Calculated properties

| Crystal | Case | Theory | Remark | Result |
|---|---|---|---|---|
| gaseous InMe(OSiMe3)⁺ | cation of: methyl(trimethylsiloxo)indium | ωB97M-V//ωB97X-D3(BJ) | - | multiplicity of the electronic ground state 1 |
| gaseous Ag(Me-amd) | Me-amd: N,N'-dimethylacetamidinato | ωB97M-V//PBE0-D3(BJ) | - | ground-state spin multiplicity (2S+1) 1 |
| gaseous IrCp(C2H4)⁺ | cation of: (cyclopentadienyl)(ethylene)iridium | ωB97M-V//ωB97X-D3(BJ) | - | multiplicity of the electronic ground state 2 |
| gaseous Co(allyl)⁻ | anion of: (allyl)cobalt | ωB97M-V//ωB97X-D3(BJ) | a ground state's spin is unsure | multiplicity of the electronic ground state 4 |
| gaseous ClO3⁺ | cation of: chlorine trioxide | ωB97M-V//ωB97X-D3(BJ) | - | multiplicity of the electronic ground state 1 |
| gaseous Ta(NH2) | name: amidotantalum | ωB97M-V//ωB97X-D3(BJ) | - | multiplicity of the electronic ground state 3 |
| gaseous CH2CH2OH | - | ωB97M-V//ωB97X-D3(BJ) | - | ground-state spin multiplicity (2S+1) 2 |
| gaseous PbF2 | - | ωB97M-V//PBE0-D3(BJ) | - | ground-state spin multiplicity (2S+1) 1 |
| gaseous NbBr4⁺ | cation of: niobium tetrabromide | ωB97M-V//ωB97X-D3(BJ) | - | multiplicity of the electronic ground state 1 |
| gaseous InMePh⁻ | anion of: methyl(phenyl)indium | ωB97M-V//ωB97X-D3(BJ) | - | multiplicity of the electronic ground state 1 |
| gaseous MoI | - | ωB97M-V//PBE0-D3(BJ) | - | ground-state spin multiplicity (2S+1) 6 |
| gaseous GeCl3 | - | ωB97M-V//PBE0-D3(BJ) | - | ground-state spin multiplicity (2S+1) 2 |